According to r2SCAN+rVV10, 4L MoS₂ (AbA BaB AcA CaC) (stacking listed bottom to top, anions in uppercase) has a lattice constant (fixed at the lone layer's) of 3.171 Å.

At the optB86b-vdW level, a 3-layer stack of α-In2Se3 (fourfold side down) in AbBcA BcCaB CaAbC stacking (stacking listed bottom to top, anions in uppercase) (remark: not checked against measurements) shows a lattice constant (fixed at the lone layer's) of 4.047 Å.

At the rev-vdW-DF2 level, a 5-layer stack of WS2 in AbA BcB CaC AcA CbC stacking (stacking listed bottom to top, anions in uppercase) (remark: not checked against measurements) shows a lattice constant (fixed at the lone layer's) of 3.170 Å, an interlayer binding energy (per interface) of 22.63 meV/Å², an electrostatic potential step (vacuum above minus below) of -183.4 mV and an out-of-plane 2D polarization (positive upward) of -1.624 pC/m.

According to r2SCAN+rVV10, a 5-layer stack of BN in Ab Ba Cb Ba Ab stacking (sites lettered from the bottom, anions in capitals) has a lattice constant (fixed at the lone layer's) of 2.498 Å.

According to r2SCAN+rVV10, a 4-layer stack of InSe in AbbA CaaC AbbA BccB stacking (stacking listed bottom to top, anions in uppercase) has a lattice constant (fixed at the lone layer's) of 4.005 Å.

At the DFT (LDA) level, a 5-layer stack of WSe2 in AbA CaC AbA BaB AbA stacking (stacking listed bottom to top, anions in uppercase) (remark: not checked against measurements) shows a lattice constant (fixed at the lone layer's) of 3.252 Å, an electrostatic potential step (vacuum above minus below) of 1.0 mV and an out-of-plane 2D polarization (positive upward) of 0.009 pC/m.

According to optB86b-vdW, a parallel MoSe₂ bilayer whose stacking order changes from AbA BcB to AbA CaC as one layer slides over the other (biaxially strained by +1%, stacking written from the bottom layer up, anion sites capitalized) (remark: not checked against measurements) has a lattice constant (fixed at the lone layer's with this strain) of 3.324 Å, a change in the electrostatic potential step (vacuum above minus below) of 112.3 mV, a switchable 2D polarization (half the magnitude of the change in the vertical dipole per area) of 0.497 pC/m, a 2D elastic constant C11 of one layer of 107.9 N/m and a 2D elastic constant C12 of one layer of 23.8 N/m.